First-principles data

| Crystal | Symmetry | System | Method | Remark | Result |
|---|---|---|---|---|---|
| amorphous indium gallium zinc oxide with an atomic ratio of In:Ga:Zn = 1:3:6 | - | Zn atom (bonded to 3 O at 1.83 to 2.01 Å), pristine structure from quench run 1 | LAK on r2SCAN geometries | such values missed their lab check; a learned potential made the glass | nuclear quadrupole coupling constant C_Q of ⁶⁷Zn 56.5 MHz |
| HF2⁻-induced rupture of the Si–C bond of Si(OH)3-CH2SiH3 (a molecular model of SiC or SiCO) in aqueous media | - | 1 further explicit water, etchant at 1 mol/L, associative path | DLPNO-CCSD(T)/CBS//B3LYP-D4 plus ωB97M-V/SMD solvation | this method missed its lab check; the change with temperature is unreliable; B3LYP-D4 and ωB97M-V disagree, so the saddle may be misplaced; with so few waters the separated reactants lie too high, so the etchant seems too reactive | log10 of the reaction rate per bond in 1/s from the Eyring equation at 80 °C with 1 M etchant -8.9 |
| antipolar Pbca Hf0.5Zr0.5O2 (001) slab in vacuum (5 cation layers) | - | bare slab with cations ordered in alternating Hf and Zr planes, Miller indices for a 10.0 × 5.2 × 5.1 Å cell | r2SCAN on r2SCAN+rVV10 geometries | not checked against measurements | surface energy (mean of both faces) 1.88 J m-2; energy difference E − E_m (m: bulk monoclinic P21/c phase) 658.1 meV per cation; energy of the parent bulk crystal relative to the bulk monoclinic (P21/c) phase 41.3 meV per cation; absolute vacuum-level difference between the two surfaces 0.00 eV |
| the reaction CH2CHCH* → CH2CHC* + H* on Ru(0001) | - | - | r2SCAN+rVV10//rev-vdW-DF2 | the same calculation in rev-vdW-DF2 missed its lab check | reaction barrier measured from the adsorbed reactant 0.23 eV |
| gaseous ZnHF⁺ | - | doublet, cation of: fluorohydridozinc | ωB97X-D3(BJ) | - | zero-point energy correction 0.109 eV |
| Au_2/1T-HfS2 (monolayer) | - | most stable isomer lying flat on the surface | r2SCAN+rVV10 | - | closest Au···Au contact within the cluster 2.56 Å; shortest distance to a surface S atom 2.37 Å; net Bader charge of the cluster -0.11 e; net Hirshfeld spin moment of the cluster 0.0 μB; cluster–support adhesion energy, E_adh (gas-phase cluster fixed in the adsorbed geometry as reference, positive for binding) 1.35 eV |
| aqueous cleavage of the Si-Si bond of Si(AsH2)(SiH3)(OH)-SiH3 (a cluster model of silicon with arsenic) by F⁻ | - | 3 additional explicit water molecules, 1 M etchant, associative mechanism | PBE0-D3(BJ)/SMD//B3LYP-D4 | this method missed its lab check | Gibbs energy of activation at 25 °C taken as the largest increase from the reactants or any preceding minimum 76.5 kJ mol⁻¹; log10 of the reaction rate per bond in 1/s from the Eyring equation at 25 °C with 1 M etchant -0.6 |
| adsorbate-free Cu(111) | - | N atom (bonded to N and C, and to Cu of the surface) of intact adsorbed benzotriazole, surface coverage 1.14 nm⁻² | RPBE ΔSCF on r2SCAN+rVV10 geometries | not checked against measurements | core-level N 1s binding-energy shift (relative to N bonded to N and C in gaseous benzotriazole, after adding the adsorbate-free surface's work function) -1.06 eV |
| α-SiO2(0001) (quartz, bare siloxane termination + 0.7 adsorbed HF per nm²) | - | 1.44 nm² surface cell | HSE06//r2SCAN+rVV10 | a rebuilt layer, which a real surface needn't reach | shift of the vacuum level from the unmodified surface, relative to the potential deep in the slab -0.02 eV |
| amorphous Si2N2O with 1.7 NH2, 3.4 OH and 3.4 NH per nm² | - | etch step (*NH)(*O)SiF2 + HF(g) + HF(g) → (*O)SiF3···*NH2 + HF(g) (HF adding across the Si-N back bond, with a second HF as the proton's relay; once the site has reacted with 1 HF), at the Si that starts bonded to F at 1.58, F at 1.60, O at 1.62 and N at 1.68 Å, 1.18 nm² cell | RPBE//r2SCAN+rVV10 | r2SCAN+rVV10 missed its lab check on barriers; a higher saddle may lie on the way; its edge-sharing tetrahedra may be unusually reactive; one patch of a glass that a learned potential made; one site of one small amorphous model; the surface is metastable, as it has a lower form | activation energy E_a with respect to the adsorbed reactant state 0.96 eV; barrier height relative to the separated reactants 0.37 eV; reverse activation barrier with respect to the adsorbed final state 0.47 eV; overall E_a (max. rise from any state to a later one, incl. desorption) 0.96 eV |
| V_O in amorphous In-Ga-Zn-O (In:Ga:Zn = 3:1:1 at. ratio) | - | mean value for 3 oxygen sites, each 4-fold coordinated by indium | DFT-HSE06 | a learned potential made the glass; not checked against measurements; the RPA puts such levels lower in energy; leaves out sites that trap nothing; some of its traps are shallow in r2SCAN, and may ionise in a larger cell | (+2/0) transition level below the conduction band -0.21 eV; depth of the +2/0 charge-transition level below the conduction-band minimum, same site for both charge states -0.15 eV |
| Rh5Ga2As | Pbam, No. 55 | DFT-r2SCAN optimised structure, c_0 < a_0 < b_0 | HSE06 + Boltzmann transport with a constant mean free path | the same calculation in r2SCAN missed its lab check | Hall carrier density at 295 K from the absolute value of the average Hall coefficient 6.10 ×10²² cm⁻³; Hall mobility μ_H at 295 K per nanometer of mean free path 0.545 cm²/Vs |
| Ge | Fd-3m, No. 227 | slip by 1/6[11-2] on the (111) plane, glide set, 3% normal extension of the slip plane, enthalpy-type fault energy at the fixed normal stress this strain produces | LDA on r2SCAN geometries | not checked against measurements | unstable stacking fault energy γ_usf with relaxation only normal to the slip plane 1370 mJ/m²; GSFE at full slip (normal relaxation only) 62.6 mJ/m² |
| defect of charge +2 consisting of holes self-trapped as a peroxide in an amorphous oxide of indium, gallium and zinc in the atomic ratio 2:1:1 | - | on atoms up to a few Å from an O site at the VB top, whose original bonds measured 1.92, 1.98 and 2.09 Å to Zn and 2.13 Å to In | DFT-r2SCAN | a learned potential made the glass; not checked against measurements, and a related check on crystals missed; a single hole may be bound too weakly; one site in one model | (+2/+1) double donor level below the conduction band 1.27 eV; (+2/+1) double donor level above the valence band 0.08 eV |
| Si-terminated HfSi(210) (lattice constants b < c < a) with adsorbed SiHBr3 | - | - | RPBE//rev-vdW-DF2 | the same calculation in rev-vdW-DF2 missed its lab check; some starts fell apart, so it may be short-lived | E_ads (negative if bound) -0.77 eV; energy of formation from HBr(g), SiH4(g) and H2(g) -2.83 eV |
| N on O's site in amorphous In-Ga-Zn oxide (In:Ga:Zn = 1:3:2) | - | at an O site originally bonded to Ga at 1.84 Å, Zn at 1.98 Å, Ga at 2.01 Å, Zn at 2.16 Å, Fermi level at the conduction band minimum, against ½N2 and ½O2 | DD-PBE0 | a learned potential made the glass; not checked against measurements, and a related check on crystals missed; a single hole may be bound too weakly; one site in one model | E_f (q = 0) 4.61 eV |
| the reaction SiH3Cl* → SiH2Cl* + H* on Si-terminated tetragonal MoSi2(112) precovered with 16.9 Si per nm² | - | 1.24 nm² cell | harmonic transition-state theory on optB88-vdW//rev-vdW-DF2 | the same calculation in rev-vdW-DF2 missed its lab check on clean surfaces' barriers; the surface itself rearranges; the layer rearranges into a lower form than its reference; the layer has a lower arrangement that the search missed; counts from the reactant's rearranged layer | log10 k_fwd (s⁻¹) at 200 °C 8.7; log10 k_fwd (s⁻¹) at 300 °C 9.3; log10 k_fwd (s⁻¹) at 400 °C 9.6; 300 °C reverse rate constant per site at unit coverages, log10(k/s⁻¹) -1.2 |
| initially bare cubic TaN(100), after replacing 2.6 N per nm² by O | - | 0.77 nm² surface cell | r2SCAN+rVV10 | a rebuilt layer, which a real surface needn't reach; from a provisional projection; r2SCAN+rVV10's magnetism here may be an artefact; the starting surface has a lower form | mean ICOHP for O-Ta pairs where the added O binds to 1 Ta -12.67 eV; average O–Ta ICOBI of added O atoms coordinated to 1 Ta 2.02 |
| fluorinated (-111) surface of monoclinic HfO2 with 18.3 F atoms per nm² | - | O atom (bonded to H and C; donating an H bond to F) of intact adsorbed acetic acid, surface coverage 0.76 nm⁻² | r2SCAN on r2SCAN+rVV10 geometries | the surface is metastable, as it has a lower form; a bond of the surface opens | net Bader charge of the oxygen atom in the ground state -1.21 e; Bader charge on O in the core-hole state, including the charge of the hole -0.71 e; extra electrons in the adsorbate's Bader volumes with the core hole relative to the ground state (overestimate of charge transfer) 0.13 |
| gas-phase reaction B(iPr)3 → BH(iPr)2 + propene | - | - | ωB97M(2)//PBE0-D3(BJ) | not checked against measurements | ΔH_rxn at 298 K 121.5 kJ mol⁻¹ |
| WCl5 on H-terminated 4H-SiC(0001), all top-layer Si dangling bonds capped by H | - | molecularly adsorbed at 1.02 per nm² | r2SCAN+rVV10 | - | surface distortion energy 0.00 eV; adsorbate strain energy (distortion/interaction analysis) 0.00 eV; interaction energy between the distorted adsorbate and distorted surface -0.36 eV; nonlocal dispersion component of E_ads -0.30 eV; adsorption-induced change in zero-point energy 0.01 eV; harmonic wavenumber of the highest-frequency adsorbate mode 421 cm⁻¹ |
| gaseous IrCp(CO)(NMe3) | - | - | ωB97M-V//PBE0-D3(BJ) | - | spin multiplicity 2S+1 of the electronic ground state 1 |
| the gas-phase dissociative ionization e⁻ + Mo(CO)3(CNMe) → Mo(CO)3⁺ + CNMe + 2 e⁻ | - | CNMe: methyl isocyanide | B2GP-PLYP-D3(BJ)//ωB97X-D3(BJ) | not checked against measurements | 0 K thermochemical limit for the reaction 10.14 eV |
| NH2⁺ + ZrF2 + 2e⁻ fragmentation channel of gas-phase ZrF2(NH2) under electron impact | - | - | CCSD(T)//ωB97X-D3(BJ) | not checked against measurements; a ground state's spin is unsure | 0 K thermochemical limit for the reaction 15.78 eV |
| InGaZnO4 | P2/m, No. 10 | hafnium–lithium defect pair (Hf_In–Li_Zn), row-type Ga/Zn order, net charge 0, at the In position surrounded by 6 O between 2.17 and 2.23 Å away | DFT-r2SCAN | such values missed their lab check | initial-state O 1s core-level shift ΔE_B with respect to the perfect crystal for the atom at 1.2 Å from the defect centre -0.47 eV; initial-state O 1s core-level shift ΔE_B with respect to the perfect crystal for the atom at 1.4 Å from the defect centre -0.39 eV; initial-state O 1s core-level shift (CLS) in binding energy vs. pristine bulk, mean over 2 atoms 2.7 Å from the defect centre -0.10 eV; initial-state O 1s core-level shift (CLS, binding-energy scale) from the perfect lattice for one atom in the shell 3.0 Å from the defect center, ranked 3rd of the shell's 3 site classes by decreasing value -0.61 eV; initial-state O 1s core-level shift (ΔBE) from pristine bulk for one atom in the shell 3.0 Å from the defect center, ranked 2nd of the shell's 3 site classes by decreasing value -0.55 eV; O 1s binding energy shift from the defect-free crystal in the initial-state approximation, for one atom 3.0 Å from the defect centre (highest value of 3 site types at this distance) -0.11 eV |
| SiCl3OCH(CH3)2 adsorbed on the silicon-terminated (021) face of the C49 polymorph of TiSi2 (a axis shortest, b axis longest) | - | - | rev-vdW-DF2 | - | C-C bond length of the adsorbed species 1.52 Å; carbon–oxygen bond length in the adsorbate 1.47 Å; oxygen–silicon bond length in the adsorbate 1.61 Å; longest Si-Cl bond length in the adsorbate 2.06 Å |
| gas-phase formation of Nb(OOH)Cl4 and HCl from NbCl5 and H2O2 by protonolysis | - | - | ωB97M-V//ωB97X-D3(BJ) | - | κ_Eck at 100 °C for the highest-lying TS 1.4; κ_Eck at 200 °C for the highest-lying TS 1.2; κ_Eck at 300 °C for the highest-lying TS 1.1; κ_Eck at 400 °C for the highest-lying TS 1.1 |
| transition state of the gas-phase ligand metathesis of HfCl4 with SiH(CH3)3 yielding HfHCl3 and SiCl(CH3)3 | - | along the singlet reaction coordinate | ωB97X-D3(BJ) | - | breaking Hf–Cl bond length 2.52 Å; bond order (Mayer) of the Hf–Cl bond undergoing cleavage 0.61; breaking Si–H bond length 1.78 Å; bond order (Mayer) of the Si–H bond undergoing cleavage 0.35; interatomic distance R(Hf-H) of the incipient bond 1.88 Å; Mayer bond order of the forming Hf-H bond 0.56 |
| amorphous-phase In2O3 | - | O atom (bonded to 3 In; 3.33 Å from the defect) at an O vacancy (charge +2; the missing O was bonded to 4 In; nearest metals In at 2.5 Å, In at 2.6 Å, In at 2.6 Å, In at 2.8 Å and In at 3.3 Å) | HSE06 on r2SCAN geometries | such values missed their lab check; a learned potential made the glass | nuclear quadrupole coupling constant C_Q of ¹⁷O 4.43 MHz |
| elementary step H2* + F* ⟶ HF* + H* on F-precovered Ir(111) at 7.8 F per nm² | - | surface cell area 1.03 nm² | RPBE//rev-vdW-DF2 | it binds differently on the clean surface; the clean surface's value is doubtful | coverage-induced shift of the transition-state energy from its clean-surface value, both relative to the gas phase -0.15 eV |
| pristine (010) facet of Pnma NiSi (smallest lattice constant b) | - | Mg atom (in C5H5Mg; bonded to 5 C, and to 2 Ni of the surface) of reacted MgCp2 (split into C5H5Mg (on Ni) and C5H5 (on Ni and Si)), surface coverage 0.89 nm⁻² | PBEsol ΔSCF on r2SCAN+rVV10 geometries | not checked against measurements; the thin slab distorts; the surface is metastable, as it has a lower form; other products may be lower | core-level Mg 2p3/2 binding-energy shift (relative to Mg bonded to 10 C in gaseous MgCp2, after adding the adsorbate-free surface's work function) -1.78 eV |
| perovskite CaTiO3:Y,Al (2 Y_Ca + 2 Al_Ti per 8 f.u.) | - | one SQS supercell relaxed to zero stress, P1 symmetry, pseudocubic a ≤ b ≤ c | DFT (LDA) | not checked against measurements; the perovskite cell's tilts and polarity may come from its cation order; includes local shifts around the defects | mean polar off-centring of titanium along the a axis 0.015 Å; polar displacement parallel to b averaged over titanium sites 0.024 Å; average polar displacement of Ti along c 0.010 Å |